First-principles data

PBE+D4 run on GaAlO3 [No. 160], +2% biaxial strain in the (0001) plane finished: harmonic mean of the directional hole effective masses = 0.717 mₑ, energy difference ΔE with respect to the unstrained lattice = 11.20 meV per atom, average in-plane normal stress (+ tensile, − compressive) = 8.871 GPa